DFT results

- Au2Te2Se (C2/m, monoclinic): optB88-vdW elastic Debye temperature 183.4 K
- GaAl2P3 (C222_1, orthorhombic): PET-OMat-S (machine-learned potential) formation energy -0.6 eV/atom
- xenon (P6_3/mmc, hexagonal), at 4.5 GPa: rVV10 volume 41 Å³/atom
- magnesium germanium diphosphide (I-42d, tetragonal): HSE theoretical band gap 2.1 eV; vs expt.: MgGeP2 (sphalerite, F-43m): band gap = 2.0 eV
- Cr7Ge (Pm-3, cubic), -0.5% biaxial strain in the (001) plane: GGA-PBEsol density of states within about 0.2 eV of the Fermi level 0.902 states/eV per atom, energy relative to the unstrained cell 0.994 meV/atom, mean in-plane stress, positive in tension -2.813 GPa
- Cs2TlCl3 (Immm, orthorhombic): GGA-PBEsol (remark: without LO-TO splitting) highest zone-center phonon frequency 130 cm-1
- hafnium(IV) silicate (I4_1/amd, tetragonal), +2% biaxial strain in the (110) plane: HSE06+BSE binding energy of the lowest direct exciton 0.967 eV, energy of the lowest bright exciton 6.519 eV, refractive index at 589 nm with excitons 2.021
- Sc2AlHg (Fm-3m): MS0 density of states within about 0.2 eV of the Fermi level 0.693 states/eV per atom, mean Fermi velocity 3.530 10⁵ m/s
- Sr5Se4Te (Immm, orthorhombic), +2.4% uniaxial strain along [001]: r²SCAN (remark: without LO-TO splitting) highest zone-center phonon frequency 173 cm-1
- W3MoRu2 (Cmmm, orthorhombic): MS0 (remark: doubtful: it includes the strain energy of another functional's geometry) formation energy 0.2 eV/atom
- Rb2LiAlF6 (P-3m1, trigonal), -3% biaxial strain in the (11-20) plane: PET-MAD-S 1.6 (machine-learned potential) volume 14 Å³/atom
- B3N2P (Imm2, orthorhombic), +2.4% biaxial strain in the (100) plane: SOGGA11 volume 8 Å³/atom
- TiSiC2 (R3m), at 1.5 GPa: PBEsol+DMFT largest lasting moment of a d shell in the paramagnet 0.037 μB, largest instantaneous moment of a d shell 1.465 μB
- EuCa2Zn2 (Cmmm): MACE-MPA-0 (machine-learned potential) volume 30 Å³/atom
- Sc2GeSe4 (Fd-3m, cubic): LDA theoretical smallest direct gap 0.674 eV
- ruthenium monosilicide (P2_1/c, monoclinic): r²SCAN density 8.293 g/cm³, mean distance to the nearest neighbour 2.416 Å, lattice constant a 4.582 Å, lattice constant b 4.629 Å, lattice constant c 5.412 Å, β of the conventional cell 115.7 °; vs expt.: RuSi (cubic): density = 8.246 g/cm³
- BaAl2Si2O8 (P-3): r²SCAN+rVV10 formation energy -3.3 eV/atom; vs expt.: BaAl2Si2O8 (phase not stated): formation enthalpy = -4222.1 kJ/mol (298 K)
- EuGe2-type barium silicide, -1.5% biaxial strain in the (10-10) plane: r²SCAN+rVV10+SOC density of states within about 0.2 eV of the Fermi level 0.325 states/eV per atom, mean Fermi velocity 5.858 10⁵ m/s, energy relative to the unstrained cell 3.632 meV/atom, mean in-plane stress, positive in tension -1.594 GPa
- YWN3 (R3c, rhombohedral), -1% uniaxial strain along [11-20]: r²SCAN lattice constant a 5.560 Å, lattice constant c 13.81 Å, density 8.562 g/cm³, mean distance to the nearest neighbour 1.961 Å, shortest distance from W to its first shell of neighbours 1.848 Å, longest distance from W to its first shell of neighbours 1.891 Å
- ScMgAl (Imma, orthorhombic): r²SCAN density of states within about 0.2 eV of the Fermi level 0.838 states/eV per atom, Drude plasma energy (mean over directions) 4.344 eV, resistivity times mean free path, ρλ (mean over directions) 11.99 10⁻¹⁶ Ω m²
- Fr3Cs3H2F4 (C2/m): r²SCANh theoretical smallest direct gap 3.961 eV
- LaZn3In (I4mm, tetragonal): SevenNet-l3i5 (machine-learned potential) volume 22 Å³/atom
- InAl4As3P2 (Imm2): HSE (remark: doubtful: it includes the strain energy of another functional's geometry) formation energy -0.6 eV/atom
- In3AsSb2 (P-4m2, tetragonal): r²SCANh (remark: doubtful: the k-mesh, or the interpolation on it, may be too coarse) theoretical band gap 0.3 eV
- Ru2AlSi (Fm-3m, cubic): HSE lowest optical phonon at the zone centre (negative if imaginary) 219.4 cm⁻¹
- LaHfIr2 (P4/mmm, tetragonal): HSE elastic Debye temperature 246.5 K
- RbLiCdTe2 (I-4m2, tetragonal): GGA-PBEsol lowest optical phonon at the zone centre (negative if imaginary) 51.48 cm⁻¹, mean electronic relative permittivity 6.182, long-wavelength refractive index (mean over directions) 2.486
- MgGe2O5 (Cmcm, orthorhombic): MACE-MPA-0 (machine-learned potential) formation energy -2.0 eV/atom
- Al5NP4 (I-4, tetragonal): SCAN theoretical band gap 1.9 eV
- AlB2-type chromium diboride, +0.75% shear strain between [1-100] and [11-20]: PBEsol+DMFT largest lasting moment of a d shell in the paramagnet 1.063 μB, largest instantaneous moment of a d shell 2.145 μB, mass enhancement of the quasiparticles 2.610
- Fe4Ag5 (I4/mmm, tetragonal): LDA density of states within about 0.2 eV of the Fermi level 0.643 states/eV per atom, spin polarisation near the Fermi level -46.04 %, largest spin moment on one atom 2.547 μB
- Cd3AsBr3 (Pm, monoclinic): GGA-PBEsol mean electron effective mass 0.14 m_e